LAK on r2SCAN geometries gives an O atom (bonded to 4 In; 3.38 Å from the defect) at interstitial H (charge -1; as H on metal; nearest metals In at 1.8 Å, Ga at 1.8 Å, In at 3.1 Å, Ga at 3.1 Å and In at 3.4 Å) in amorphous In-Ga-Zn oxide (In:Ga:Zn = 3:1:1) (remark: such values missed their lab check; a learned potential made the glass; usually not the lowest form at this charge) a quadrupole coupling C_Q of ¹⁷O of -2.30 MHz.
LAK on r2SCAN geometries gives an O atom (bonded to 2 In and 2 Zn; to 2 In and 1 Zn without the defect; 2.89 Å from the defect) at an O vacancy (charge +2; the missing O was bonded to 2 In and 2 Zn; nearest metals Zn at 2.0 Å, In at 2.4 Å, In at 2.4 Å, Zn at 3.0 Å and Ga at 3.4 Å) in amorphous InGaZnO_x (In/Ga/Zn molar ratio 1/1/2) (remark: such values missed their lab check; a learned potential made the glass; includes a lasting rearrangement of the glass) a quadrupole coupling C_Q of ¹⁷O of -2.19 MHz.
LAK on r2SCAN geometries predicts that an O atom (neighbours Ga at 1.80 Å (which has 4 O), Zn at 1.97 Å (4 O), In at 2.30 Å (6 O); 2.45 Å from the defect) at interstitial H (charge -1; as H on metal; nearest metals In at 1.8 Å, Ga at 2.4 Å, Zn at 2.6 Å, Zn at 2.7 Å and Ga at 3.3 Å) in amorphous InGaZnO_x (In/Ga/Zn molar ratio 1/1/4) (remark: such values missed their lab check; a learned potential made the glass; usually not the lowest form at this charge) has a quadrupole coupling C_Q of ¹⁷O of -3.83 MHz and a field-gradient asymmetry η of 0.87.
r2SCAN with semicore states predicts that an O atom (bonded to 2 In and 1 Zn at 1.97 to 2.14 Å) in low-density amorphous InGaZnO₄ (5.24 g/cm³) (pristine structure from quench run 3) (remark: such values missed their lab check; a learned potential made the glass) has a quadrupole coupling C_Q of ¹⁷O of -3.58 MHz.
r2SCAN with semicore states predicts that an O atom (bonded to 2 In and 1 Ga at 1.89 to 2.09 Å) in amorphous In-Ga-Zn oxide (In:Ga:Zn = 2:2:1) (defect-free, quenched sample 6) (remark: such values missed their lab check; a learned potential made the glass) has a quadrupole coupling C_Q of ¹⁷O of 4.72 MHz.
r²SCAN predicts that an O atom (bonded to 4 In; 3.97 Å from the defect) at interstitial H (charge -1; as H on metal; nearest metals Ga at 1.5 Å, In at 2.3 Å, In at 2.5 Å, In at 3.3 Å and Ga at 3.4 Å) in a-In-Ga-O (cation ratio In:Ga = 3:1) (remark: such values missed their lab check; a learned potential made the glass; usually not the lowest form at this charge; includes a lasting rearrangement of the glass) has a quadrupole coupling C_Q of ¹⁷O of -1.54 MHz and a field-gradient asymmetry η of 0.79.
HSE06 on r2SCAN geometries predicts that an O atom (bonded to 1 Ga and 3 Zn; 3.73 Å from the defect) at an O vacancy (charge +2; the missing O was bonded to 1 Ga and 3 Zn; nearest metals Zn at 2.1 Å, Ga at 2.3 Å, Zn at 2.5 Å, Zn at 2.6 Å and Zn at 3.1 Å) in amorphous In-Ga-Zn oxide (In:Ga:Zn = 1:3:6) (remark: such values missed their lab check; a learned potential made the glass; includes a lasting rearrangement of the glass) has a quadrupole coupling C_Q of ¹⁷O of 5.02 MHz.
LAK on r2SCAN geometries predicts that an O atom (bonded to 2 In and 2 Zn; 3.09 Å from the defect) at an O vacancy holding one H (charge -1; as H on metal; the missing O was bonded to 2 In and 2 Zn; nearest metals Zn at 1.5 Å, In at 2.1 Å, In at 2.2 Å, Zn at 2.4 Å and In at 3.4 Å) in amorphous In-Ga-Zn oxide (In:Ga:Zn = 2:1:1) (remark: such values missed their lab check; a learned potential made the glass; it may ionize in a larger cell; metals trap two of the electrons, and in HSE06 such forms are almost never as stable as charge +1) has a quadrupole coupling C_Q of ¹⁷O of -2.07 MHz.
HSE06 on r2SCAN geometries predicts that an O atom (bonded to 4 In at 2.08 to 2.27 Å) in amorphous In-Ga-Zn oxide (In:Ga:Zn = 3:1:2) (defect-free, quenched sample 7) (remark: such values missed their lab check; a learned potential made the glass) has a quadrupole coupling C_Q of ¹⁷O of 4.71 MHz.
r2SCAN with semicore states gives an O atom (bonded to 1 In and 2 Ga at 1.86 to 2.15 Å) in a-In-Ga-O (cation ratio In:Ga = 2:1) (pristine structure from quench run 1) (remark: such values missed their lab check; a learned potential made the glass) a quadrupole coupling C_Q of ¹⁷O of 5.53 MHz.
r²SCAN predicts that an O atom (bonded to 2 In and 1 Ga at 1.94 to 2.19 Å) in a-In-Ga-O (cation ratio In:Ga = 1:1) (pristine structure from quench run 1) (remark: such values missed their lab check; a learned potential made the glass) has a quadrupole coupling C_Q of ¹⁷O of -4.16 MHz and a field-gradient asymmetry η of 0.86.
r²SCAN predicts that an O atom (bonded to 1 In and 3 Zn at 1.95 to 2.29 Å) in a-In-Zn-O (cation ratio In:Zn = 2:1) (pristine structure from quench run 2) (remark: such values missed their lab check; a learned potential made the glass) has a quadrupole coupling C_Q of ¹⁷O of -2.57 MHz and a field-gradient asymmetry η of 0.62.